First-principles data

| Compound | Space group | Case | Method | Remark | Result |
|---|---|---|---|---|---|
| ThAs2 (thorium diarsenide) | Pnma | p-type carriers | HSE06 + SOC | - | Seebeck coefficient at 300 K (doping 1e+18 per cm³) 23 μV/K; Seebeck coefficient at 300 K (doping 1e+19 per cm³) 24 μV/K; Seebeck coefficient at 300 K (doping 1e+20 per cm³) 33 μV/K; Seebeck coefficient at 300 K (doping 1e+21 per cm³) 24 μV/K |
| Li2AuIn | F-43m | n-type conduction | HSE06 + SOC | - | Seebeck coefficient at 300 K (doping 1e+18 per cm³) 0 μV/K; Seebeck coefficient at 300 K (doping 1e+19 per cm³) 0 μV/K; Seebeck coefficient at 300 K (doping 1e+20 per cm³) 0 μV/K; Seebeck coefficient at 300 K (doping 1e+21 per cm³) 0 μV/K |
| Mg3ZnTe4 | P-43m | n-type conduction | r2SCAN + SOC | - | Seebeck coefficient at 300 K (doping 1e+18 per cm³) -361 μV/K; Seebeck coefficient at 300 K (doping 1e+19 per cm³) -176 μV/K; Seebeck coefficient at 300 K (doping 1e+20 per cm³) -53 μV/K |
| orthorhombic barium disilicide | - | n-type conduction | r2SCAN + SOC | The undoped crystal's own electrons and holes change the coefficient by 10 μV/K or more up to 10¹⁸ per cm³ at 900 K, and the second set's often at heavier doping and lower temperature too. Those values hang on the gap, and on giving electrons and holes the same relaxation time. r2SCAN usually makes a gap too narrow. HSE06 gives these bands a gap of 1.28 eV | Seebeck coefficient at 300 K (doping 1e+18 per cm³) -529 μV/K; Seebeck coefficient at 300 K (doping 1e+19 per cm³) -336 μV/K; Seebeck coefficient at 300 K (doping 1e+20 per cm³) -176 μV/K; Seebeck coefficient at 300 K (doping 1e+21 per cm³) -84 μV/K |
| AlTaO4 (aluminium tantalate) | Pnc2 | p-type carriers | HSE06 + SOC | - | Seebeck coefficient at 300 K (doping 1e+18 per cm³) 630 μV/K; Seebeck coefficient at 300 K (doping 1e+19 per cm³) 432 μV/K; Seebeck coefficient at 300 K (doping 1e+20 per cm³) 239 μV/K; Seebeck coefficient at 300 K (doping 1e+21 per cm³) 81 μV/K |
| Mg2Si2As3P | C2 | p-type carriers | HSE06 + SOC | - | Seebeck coefficient at 300 K (doping 1e+18 per cm³) 384 μV/K; Seebeck coefficient at 300 K (doping 1e+19 per cm³) 207 μV/K; Seebeck coefficient at 300 K (doping 1e+20 per cm³) 117 μV/K; Seebeck coefficient at 300 K (doping 1e+21 per cm³) 72 μV/K |
| La2HfN2S2 | I4/mmm | n-type conduction | r2SCAN + SOC | The undoped crystal's own electrons and holes change the coefficient by 10 μV/K or more up to 10¹⁸ per cm³ at 900 K, and the second set's often at heavier doping and lower temperature too. Those values hang on the gap, and on giving electrons and holes the same relaxation time. r2SCAN usually makes a gap too narrow. HSE06 gives these bands a gap of 1.62 eV | Seebeck coefficient at 300 K (doping 1e+18 per cm³) -448 μV/K; Seebeck coefficient at 300 K (doping 1e+19 per cm³) -262 μV/K; Seebeck coefficient at 300 K (doping 1e+20 per cm³) -115 μV/K; Seebeck coefficient at 300 K (doping 1e+21 per cm³) -45 μV/K |
| CaAl2TiO6 | C2/c | n-type conduction | r2SCAN + SOC | The electrons are so heavy that they may hop rather than move in bands, which the calculation assumes | Seebeck coefficient at 300 K (doping 1e+18 per cm³) -787 μV/K; Seebeck coefficient at 300 K (doping 1e+19 per cm³) -588 μV/K; Seebeck coefficient at 300 K (doping 1e+20 per cm³) -391 μV/K; Seebeck coefficient at 300 K (doping 1e+21 per cm³) -197 μV/K |
| Ga2Se2S | Cc | p-type carriers | HSE06 + SOC | - | Seebeck coefficient at 300 K (doping 1e+18 per cm³) 516 μV/K; Seebeck coefficient at 300 K (doping 1e+19 per cm³) 321 μV/K; Seebeck coefficient at 300 K (doping 1e+20 per cm³) 151 μV/K; Seebeck coefficient at 300 K (doping 1e+21 per cm³) 60 μV/K |
| ZnAu2F8 | P2_1/c | n-type conduction | r2SCAN + SOC | - | Seebeck coefficient at 300 K (doping 1e+18 per cm³) -668 μV/K; Seebeck coefficient at 300 K (doping 1e+19 per cm³) -471 μV/K; Seebeck coefficient at 300 K (doping 1e+20 per cm³) -278 μV/K; Seebeck coefficient at 300 K (doping 1e+21 per cm³) -106 μV/K |
| RbNdTe2 | R-3m | n-type conduction | DFT-HSE06 | - | Seebeck coefficient at 300 K (doping 1e+18 per cm³) -524 μV/K; Seebeck coefficient at 300 K (doping 1e+19 per cm³) -328 μV/K; Seebeck coefficient at 300 K (doping 1e+20 per cm³) -147 μV/K; Seebeck coefficient at 300 K (doping 1e+21 per cm³) -42 μV/K |
| CaMg2Sb2 | P-3m1 | p-type carriers | HSE06 + SOC | - | Seebeck coefficient at 300 K (doping 1e+18 per cm³) 349 μV/K; Seebeck coefficient at 300 K (doping 1e+19 per cm³) 175 μV/K; Seebeck coefficient at 300 K (doping 1e+20 per cm³) 73 μV/K |